DFT results

Sc3NiPd2Al3 [P-62m] was studied in DFT (r2SCAN), where its interband ε2 (0.5 eV) equals 40, its interband ε2 (0.75 eV) equals 30, its interband ε2 (1 eV) equals 29, its interband ε2 (1.25 eV) equals 25, its interband ε2 (1.5 eV) equals 18 and its interband ε2 (2 eV) equals 18.

In$_{5}$Sb [Cmmm, orthorhombic] was studied in DFT (r2SCAN), where its interband ε2 (0.5 eV) equals 114, its interband ε2 (0.75 eV) equals 83, its interband ε2 (1 eV) equals 72, its interband ε2 (1.25 eV) equals 60, its interband ε2 (1.5 eV) equals 48 and its interband ε2 (2 eV) equals 21.

NiIr$_{2}$Zn$_{5}$ [I4/mmm, tetragonal] was studied in DFT (r2SCAN), where its interband ε2 (0.5 eV) equals 113, its interband ε2 (0.75 eV) equals 72, its interband ε2 (1 eV) equals 38, its interband ε2 (1.25 eV) equals 29, its interband ε2 (1.5 eV) equals 23 and its interband ε2 (2 eV) equals 18.

Within DFT (r2SCAN), ZnIn8Sn2 [C2/m] is found to have an interband ε2 (0.5 eV) of 192, an interband ε2 (0.75 eV) of 84, an interband ε2 (1 eV) of 54, an interband ε2 (1.25 eV) of 42, an interband ε2 (1.5 eV) of 35 and an interband ε2 (2 eV) of 19.

Zr$_{2}$Te$_{3}$ [R$\bar{3}$, rhombohedral] was studied in r2SCAN+rVV10, where its interband ε2 (0.5 eV) equals 25, its interband ε2 (0.75 eV) equals 23, its interband ε2 (1 eV) equals 20, its interband ε2 (1.25 eV) equals 16, its interband ε2 (1.5 eV) equals 12 and its interband ε2 (2 eV) equals 10.

Nb2PtSe4S2 [C2/m] was studied in r2SCAN+rVV10, where its interband ε2 (3 eV) equals 10 and its interband ε2 (5 eV) equals 12.

LaLuNi$_{2}$Si$_{4}$ [Amm2, orthorhombic] was studied in DFT (r2SCAN), where its interband ε2 (3 eV) equals 13 and its interband ε2 (5 eV) equals 10.

Ca$_{8}$PtAu$_{2}$ [C2/m, monoclinic] was studied in DFT (r2SCAN), where its interband ε2 (3 eV) equals 2.4 and its interband ε2 (5 eV) equals 3.4.

ScPt$_{2}$Si$_{2}$ [P4/nmm, tetragonal] was studied in DFT (r2SCAN), where its interband ε2 (3 eV) equals 14 and its interband ε2 (5 eV) equals 7.6.

Within DFT (r2SCAN), Sc3TlB [Pm-3m] is found to have an interband ε2 (3 eV) of 15 and an interband ε2 (5 eV) of 6.7.

YIn$_{2}$SnSe$_{4}$ [P2/m, monoclinic] was studied in r2SCAN+rVV10, where its interband ε2 (0.5 eV) equals 14, its interband ε2 (0.75 eV) equals 13, its interband ε2 (1 eV) equals 9.2, its interband ε2 (1.25 eV) equals 4.6, its interband ε2 (1.5 eV) equals 3.9 and its interband ε2 (2 eV) equals 7.9.

Within r2SCAN+rVV10, SrSn$_{6}$Bi$_{2}$ [C2/m, monoclinic] is found to have an interband ε2 (0.5 eV) of 67, an interband ε2 (0.75 eV) of 62, an interband ε2 (1 eV) of 60, an interband ε2 (1.25 eV) of 50, an interband ε2 (1.5 eV) of 43 and an interband ε2 (2 eV) of 30.

BaMgIn$_{2}$Ga$_{2}$ [P$\bar{3}$m1, trigonal] was studied in DFT (r2SCAN), where its interband ε2 (0.5 eV) equals 45, its interband ε2 (0.75 eV) equals 35, its interband ε2 (1 eV) equals 34, its interband ε2 (1.25 eV) equals 29, its interband ε2 (1.5 eV) equals 28 and its interband ε2 (2 eV) equals 22.

Within DFT (r2SCAN), BaPd$_{2}$Ag [R$\bar{3}$m, rhombohedral] is found to have an interband ε2 (3 eV) of 8.5 and an interband ε2 (5 eV) of 4.4.

Pd$_{3}$AuB [C2/m, monoclinic] was studied in DFT (r2SCAN), where its interband ε2 (0.5 eV) equals 57, its interband ε2 (0.75 eV) equals 42, its interband ε2 (1 eV) equals 28, its interband ε2 (1.25 eV) equals 20, its interband ε2 (1.5 eV) equals 17 and its interband ε2 (2 eV) equals 13.

TiMoSi [Pnma, orthorhombic] was studied in DFT (r2SCAN), where its interband ε2 (3 eV) equals 19 and its interband ε2 (5 eV) equals 8.5.